First-principles data

optB88-vdW run on trigonal PdSe in P-3m1, neutral vacant Pd site, in the selenium-rich limit, using a cell of 36 atoms (remark: doubtful: it includes the strain energy of another functional's geometry) finished: formation energy E_f = -0.40 eV
r²SCAN run on monoclinic Sr2HfSnO6 in C2/m finished: theoretical largest energy gap near the Fermi level = 4.958 eV, theoretical E_LUMO − E_HOMO = 4.958 eV
HSE06 run on W2MoS4Se2, 2D slab finished: theoretical largest energy gap near the Fermi level = 2.283 eV, theoretical E_LUMO − E_HOMO = 2.283 eV
LAK run on hexagonal ZrWAlC in P-6m2, Zr-site Ta, substituted fraction x = 1/8 (remark: doubtful: it includes the strain energy of another functional's geometry) finished: substitutional energy = 0.18 eV
LDA run on monoclinic ordered Sb2S1.5Te1.5 in Cm, neutral H at an interstitial site, 30-atom host supercell, chemical potentials taken from the elemental phases (remark: doubtful: it includes the strain energy of another functional's geometry) finished: formation energy E_f = 0.91 eV
PET-OMAD-S (machine-learned potential) run on ZrW2TiC4 in C2/m (remark: without LO-TO splitting) finished: ω_max(Γ) = 741 1/cm
r²SCAN run on trigonal ordered Cd0.25Zn0.75O in P3m1, (11-20)-oriented surface, 8.2-Å-thick slab finished: CBM depth below vacuum = 4.73 eV
LDA (VWN) run on FeCo3 in Pmmm, (110) surface, 8.0 Å film finished: DOS within ~0.2 eV of E_F = 1.144 states/eV per atom, degree of spin polarisation around E_F = -52.16 %, largest atomic spin magnetic moment = 2.676 μB
SevenNet-l3i5 (machine-learned potential) run on trigonal ordered Ga0.5In0.5Sb in P3m1 finished: E_f = -0.11 eV per atom
PBEsol run on rhombohedral Bi2FeAlO6 in R3, Fe-site Zn, substituted fraction x = 1/4 (remark: not the ground state) finished: substitutional energy = 0.04 eV
LDA run on orthorhombic AuInAsCl in Pmn2_1 (remark: doubtful: it includes the strain energy of another functional's geometry) finished: E_f = -0.20 eV per atom
PBE run on orthorhombic WMoGe2Si2 in Amm2, (010)-oriented surface, 4.6-Å-thick slab finished: mean NN distance = 2.549 angstrom, extent of the slab's atomic coordinates along the surface normal = 3.100 angstrom, smallest interatomic separation = 2.485 angstrom
PET-OMat-S (machine-learned potential) run on trigonal Ti5NbN6 in P-3m1 finished: E_f = -1.64 eV per atom
HSE06 run on trigonal ordered Mg0.5Zn0.5O in P3m1, (11-20)-oriented surface, 8.2-Å-thick slab finished: ionization energy = 6.74 eV
HSE06 run on KHS in P21/m, (010) surface, 9.7 Å film finished: theoretical smallest direct gap = 4.209 eV
HSE06 run on ZrO2 in P42/nmc, (100) surface, 7.2 Å film finished: ionization energy = 7.06 eV
PBEsol run on monoclinic Hf2ZrN2 in P2/m finished: mean nearest-neighbour (NN) distance of zirconium for a coordination number of 3 = 2.286 angstrom
PBE run on orthorhombic VTa2NbO8 in Cmm2 finished: E_f = -2.62 eV per atom
PET-OMat-S (machine-learned potential) run on half-Heusler LiZnAs in F-43m finished: volume = 17.7 Å³/atom
PBE run on MoRuP in P-62m, (10-10) surface, 5.2 Å film finished: mean NN distance = 2.385 angstrom, extent of the slab's atomic coordinates along the surface normal = 3.752 angstrom, smallest interatomic separation = 2.304 angstrom
vdW-DF-cx run on hexagonal TaGe2 in P6_222, (0001)-oriented surface, 9.1-Å-thick slab finished: electron work function = 4.53 eV
r²SCAN run on tetragonal LaNi2Ge2 in I4/mmm, (100)-oriented surface, 4.2-Å-thick slab (remark: doubtful: it includes the strain energy of another functional's geometry) finished: specific surface energy = 1.32 J/m^2
MACE-MPA-0 (machine-learned potential) run on orthorhombic ordered Si1.5Sn0.5C in Cmc2_1 finished: E_f = 0.28 eV per atom
PBE0@PBE run on InGaAlAs3 in Imm2, (010) surface, 6.2 Å film finished: theoretical smallest direct gap = 2.178 eV
LDA+U run on rhombohedral NaCrSSe in R3m finished: largest atomic spin magnetic moment = 3.228 μB
EAM (force field) run on L11 CuNi, (11-20)-oriented surface, 6.2-Å-thick slab finished: specific surface energy = 2.79 J/m^2
PBE run on orthorhombic Ta2VCN2 in Amm2, (010)-oriented surface, 9.0-Å-thick slab finished: specific surface energy = 3.25 J/m^2
LDA run on β-Si3N4 in P6_3/m, (0001)-oriented surface, 4.4-Å-thick slab finished: ionization energy = 6.03 eV
PBEsol run on tetragonal Zr2CN in P4/nmm, (100)-oriented surface, 6.5-Å-thick slab finished: electron work function = 3.09 eV
PBE run on trigonal AuYS2 in P3m1, (11-20)-oriented surface, 8.8-Å-thick slab (remark: doubtful: the cells may differ in a second way, such as a distortion that only some of them made, so their differences needn't come from the stated change) finished: specific surface energy = 0.16 J/m^2
HSE06 run on trigonal Ga2AlAs3 in P3m1, (11-20)-oriented surface, 8.1-Å-thick slab finished: theoretical energy band gap = 1.76 eV
PBE run on ordered As2Se1.5S1.5, 2D slab finished: E_f = -0.12 eV per atom